PBE+D4 run on Al2GaNP2(11-20) slab (P3m1), 7.3 Å thick layer (remark: doubtful: it includes the strain energy of another functional's geometry) finished: surface energy = 0.8 J/m²
PET-MAD-S 1.6 (machine-learned potential) run on HfMoP2(010) slab (Imm2), 6.8 Å thick layer finished: surface energy = 2.3 J/m²
PBE+D3(BJ) run on HgSe3Zn2(100) slab (Imm2), 4.1 Å thick layer (remark: doubtful: it includes the strain energy of another functional's geometry) finished: surface energy = 0.4 J/m²
GGA-PBEsol run on hexagonal cesium magnesium trichloride(11-20) slab (P6_3/mmc), 14.9 Å thick layer (remark: doubtful: it includes the strain energy of another functional's geometry) finished: surface energy = 0.2 J/m²
MACE-MPA-0 (machine-learned potential) run on O4TiV(100) slab (Pmn2_1), 7.4 Å thick layer finished: surface energy = 0.4 J/m²
GGA-PBE run on AlInS3(11-20) slab (R3c), 9.5 Å thick layer finished: surface energy = 0.3 J/m²
GGA-PBE run on AgCuBr2 (R3m), (11-20) surface, 4.2 Å film finished: surface energy = 0.0 J/m²
GGA-PBE run on GaScN2 (R3m), (11-20) surface, 9.9 Å film (remark: doubtful: it includes the strain energy of another functional's geometry) finished: surface energy = 1.3 J/m²